Cu3MoTe4 (No. 215), neutral Cu interstitial, cell size N_atoms = 32 by HSE06 -> density of electronic states g(E) within roughly 0.4 eV on either side of the Fermi level 0.593 states/eV per atom
CuRhIrSi (No. 216), neutral Cu on the Rh site, cell size N_atoms = 32 by PBEsol (remark: doubtful: the average over energy may be far from the value at the Fermi level itself, and can even change the other way) -> density of electronic states g(E) within roughly 0.4 eV on either side of the Fermi level 0.366 states/eV per atom
Ag2RuSc3 (No. 123), neutral Sc vacancy (14-fold site), cell size N_atoms = 24 by HISS -> density of electronic states g(E) within roughly 0.4 eV on either side of the Fermi level 0.444 states/eV per atom
Al15AgNi2Ti3 (No. 8) by PBEsol -> density of electronic states g(E) within roughly 0.4 eV on either side of the Fermi level 0.515 states/eV per atom, ΔE_mix vs. R3m TiNiAl5 and R3m TiAgAl5 9.260 meV atom⁻¹
RhCr2N (No. 187), neutral N vacancy, cell size N_atoms = 36 by LDA -> density of electronic states g(E) within roughly 0.4 eV on either side of the Fermi level 0.986 states/eV per atom
Y4CNS2 (P-3m1), neutral C-on-S antisite, 32-atom cell by PBEsol -> density of electronic states g(E) within roughly 0.4 eV on either side of the Fermi level 0.205 states/eV per atom
Hf2O (No. 136) by r2SCAN -> density of electronic states g(E) within roughly 0.4 eV on either side of the Fermi level 0.425 states/eV per atom
GaIn2Te2Se (No. 107), neutral Se on the Te site (next to 1 Ga and 5 In), cell size N_atoms = 30 by r2SCAN -> density of electronic states g(E) within roughly 0.4 eV on either side of the Fermi level 0.412 states/eV per atom